First-principles data

Within r2SCAN, a neutral vacant In site (Va(In)) (next to 1 As, 2 P and 1 Sb) in ordered InP0.75As0.125Sb0.125 (Amm2) (32 atoms per supercell) is found to have a mean outward shift of the defect site's first shell of neighbours of -0.636 Å and a largest shift of a host atom of 2.268 Å.